Simulation summary

The etch step (*N)3Si(NH2) + HF(g) → (*N)2SiF(NH2) + *NH (HF breaking the Si-N back bond) on amorphous Si3N4 slab bearing 4.3 NH2 and 4.3 NH per square nanometer of surface (initial d(Si-N) = 1.73, 1.73, 1.79, 1.79 Å at the reacting Si, 1.79 Å bond broken, cell area 1.16 nm²) was studied in rev-vdW-DF2//r2SCAN+rVV10 (remark: not checked against measurements; one patch of a glass that a learned potential made; one site of one small amorphous model; the surface is metastable, as it has a lower form), where its initial-state adsorption energy E_ad (negative for binding) equals -0.97 eV.
Within HSE06-D3(BJ)//r2SCAN+rVV10, the etch step (*Si)2(*SiH)SiH + H2O2(g) → (*Si)(*SiH)SiH(OH) + *Si(OH) (H2O2 breaking the Si-Si back bond; doped with P; P in place of a subsurface Si, two bonds from the site) on Si(100)(2×1) with two H atoms per dimer (one on each Si) (in-plane cell area of 1.18 nm²) (remark: not checked against measurements; a state is metallic, and so sensitive to the k-mesh; its electronic state is in doubt) is found to have an initial-state adsorption energy E_ad (negative for binding) of -0.28 eV.